First-principles data

Formula, System, Theory, d_min(S_ads-In_surf) [angstrom], Largest change in S–H bond distance upon adsorption [angstrom]
ethanethiol on the bare InAs(110) surface, "coverage 0.64 per nm², intact", r²SCAN+rVV10, 2.75, 0.010